Calculated properties

Crystal  Case  Theory  Remark  Result
H_i near the SiO2/Si0.5Ge0.5(001) interface, Si0.5Ge0.5 coherently strained to Si  d = 5.4 Å from interface 1 into a-SiO2, bonding: 1 O (q = +1), 1 Si (q = -1)  HISS  one site in one model; its depth differs with its charge; the same calculation in HSE06 missed its lab check  energy of the +1/-1 transition level relative to the valence-band edge of Si0.5Ge0.5 0.62 eV
Ge vacancy with added 3 H near the interface of pseudomorphic Si0.5Ge0.5 on Si(001)  at a depth of 3.5 Å in the Si0.5Ge0.5 from interface 1  r²SCAN  one site in one model; one charge is only metastable; the same calculation in HSE06 missed its lab check  energy of the +1/0 transition level relative to the valence-band edge of Si0.5Ge0.5 -0.31 eV